First-principles data

Formula & Space group & Theory & net magnetic moment μ [Bohr magnetons per atom] \\
\hline
Zn3SbI3 & Pmn21 & r2SCAN & 0.00 \\
L11 PtCu & - & r2SCAN & 0.00 \\
KInSb4 & #62 & HSEsol & 0.00 \\
lanthanum tantalate & #13 & r2SCAN & 0.00 \\
indium bismuthide & #187 & PBEsol & 0.00 \\
YRu2Ge2 & #139 & r2SCAN & 0.00 \\
Ca2CrVO6 & #14 & r²SCAN+U & 0.00 \\
Na6CaPdSc2O8 & #2 & r²SCAN+rVV10 & 0.00 \\
Na2Sn2O3 & #199 & r2SCAN & 0.00 \\
RbAlSi7P2 & #11 & HSE06 & 0.00 \\
CsCu2VTe4 & #40 & r²SCANh & 0.00 \\
1T-titanium ditelluride & #164 & r²SCAN+D4 & 0.00 \\